First-principles data

Formula & Symmetry & Method & Pressure derivative of the band gap [meV/GPa] & Calculated ∂E$_g$/∂(ln V) [eV] & Calculated logarithmic volume derivative of the minimum direct bandgap [eV] & Bulk modulus (K) [GPa] \\
\hline
YTa3O9 & P21/m & DFT (r2SCAN) & 25.4 & -3.78 & -2.19 & 149 \\